{"formula": "Ru(0001), with a quarter layer of O in hcp hollows (2×2)", "case": "surface Ru atom (bonded to O and 9 Ru, and to Mo of the adsorbate; 1.3 Å below the adsorbate-free surface's top heavy atom) beside intact adsorbed Mo(NtBu)2(NMe2)2, coverage 0.57 per nm²", "xc": "PBEsol ΔSCF on r2SCAN+rVV10 geometries", "remark": "its lab check passed, but had no case like this", "Ru 3d5/2 core-level binding energy relative to EF (calibrated against one experimental peak) [eV]": 279.79, "XPS chemical shift of Ru 3d5/2 from the substrate component [eV]": -0.21}